hexagonal Dy<sub>6</sub>FeTe<sub>2</sub> (P-62m) by r2SCAN+rVV10 => mean Bader charge (Dy) 0.93 e, mean Bader charge (Fe) -2.23 e, mean Bader charge (Te) -1.69 e
Y7Pd2Te2 (Imm2) by DFT-r2SCAN => mean Bader charge (Y) 1.30 e, mean Bader charge (Pd) -2.83 e, mean Bader charge (Te) -1.70 e
Zr3Ti2Al4 (C2/m) by DFT-r2SCAN => mean Bader charge (Zr) 0.92 e, mean Bader charge (Ti) 0.68 e, mean Bader charge (Al) -1.03 e
Cu2U3Se7 (P63) by DFT-r2SCAN => mean Bader charge (Cu) 0.35 e, mean Bader charge (U) 1.96 e, mean Bader charge (Se) -0.94 e